First-principles data

Compound  Symmetry  System  Functional  Remark  Static dielectric constant
SnGeSiO6  P312  -4.5% biaxial strain in the (0001) plane, other dimensions held  r²SCAN  -  10.0
TlScF6  R-3, no. 148  +2.4% uniaxial deformation along [0001]  PBEsol  -  8.4
ZnGa2Se2Te2  P1, no. 1  -  PBEsol  doubtful  12.6
FrCs5H2F4  C2/m  -  r²SCAN  -  8.7